Simulation summary

We ran r2SCAN ΔSCF on r2SCAN+rVV10 geometries on a surface Cu atom (bonded to 9 Cu, and to Ge of the adsorbate; level with the adsorbate-free surface's top heavy atom) beside reacted Ge(OMe)4 (split into C3H9GeO3 (on Cu) and CH3O (on Cu)) on bare Cu(111) (coverage 1.14 per nm²) (remark: its lab check passed, but had no case like this; other products may be lower) and found that its Cu 2p3/2 core-level binding energy relative to E_F (calibrated against one experimental peak) is 933.10 eV, its Cu 2p3/2 binding energy shift relative to the substrate peak is 0.30 eV, its Cu 2p3/2 initial-state shift vs. the substrate line is 0.34 eV and its relaxation contribution to the Cu 2p3/2 chemical shift with respect to the substrate peak is -0.04 eV.